Computed values

With PW91, we obtain for Pb<sub>5</sub>SSe<sub>2</sub>Te<sub>2</sub>(11-20) surface (R3m) (4.4 Å thick film) a CBM depth below vacuum of 3.2 eV. With PET-OMat-S (machine-learned potential), we obtain for NiIrGe<sub>2</sub> (Pmn2<sub>1</sub>) a bulk modulus B of 145 GPa. Calculations on α-lithium gallate(11-20) surface (8.7 Å thick film) with WC yield a valence band maximum below the vacuum level of 6.0 eV. With PBEsol, we obtain for a (10-10) film of CV2 (about 10 Å thick, with Ta for the outermost V) an electronic DOS in a window of about ±0.2 eV centered on the Fermi energy of 0.742 states/eV per atom, a degree of spin polarisation around E<sub>F</sub> of -4.70 % and a maximum local spin moment of 0.054 Bohr magnetons. Calculations on the (100) surface of TiNbGe2Si2 (C2) (4.3 Å film) with PBE yield an electronic DOS in a window of about ±0.2 eV centered on the Fermi energy of 0.484 states/eV per atom. Calculations on LiNaS<sub>3</sub> (Cmc2<sub>1</sub>) with PBEsol yield an average nearest-neighbor distance around Li (CN = 8) of 2.844 Å. Calculations on GaInSeTe(100) surface (C2) (12.7 Å thick film) with PBEsol yield a valence band maximum below the vacuum level of 5.1 eV. With PBEsol, we obtain for Al<sub>3</sub>Cu(111) surface (Pm-3m) (6.7 Å thick film) a work function φ of 4.2 eV.